Calculated properties

At the PBEsol level, Si: the Si(001) surface with 2 F and 1 O added, structure 8dd124 shows an energy from the start of -1.48 eV.